Simulation summary

rutile HfO2
functional: PET-MAD-S 1.6 (machine-learned potential)
lowest optical-branch frequency at the BZ center (negative for an imaginary mode): 100.5 cm^-1

marcasite-type FeSe2
functional: HSE03
calculated energy gap: 1.45 eV
measured: band gap 1.0 eV (orthorhombic)

Ge2STe (Cm), +2% biaxial strain in the (001) plane
functional: GGA-PBEsol
remark: doubtful: the gap is so narrow that the bands may be inverted
electron effective mass m*: 0.14 m_0

NbWSi (P-62m), on the lattice of NbMnSi
functional: r²SCAN
density of states N(E) averaged over approximately E_F ± 0.2 eV: 0.351 states/eV per atom